Calculations on the transition state in the aqueous cleavage of the Zn-O bond of Zn(OH)(H2O)2-OZn(OH)(H2O)2 (a cluster model of an oxide of In, Ga, Zn or Sn, such as IGZO or ITO) by acid hydrolysis with H3O⁺ (3 further explicit waters, etchant at 1 mol/L, hydrolysis; at this point: Zn-O breaks) with B3LYP-D4/C-PCM yield a Zn–O distance to the leaving group of 2.639 Å.